DFT results

Cs2H4Sr (I4/mmm, tetragonal); r2SCAN+rVV10; V/N 25.5 Å³ per atom
LaCoSi (P4/nmm); r2SCAN; V/N 20.2 Å³ per atom
AlCsPd5Te2 (P4/mmm, tetragonal); r2SCAN+rVV10; V/N 22.0 Å³ per atom
F8Hf7O10 (Pc, monoclinic); HSE06; V/N 13.1 Å³ per atom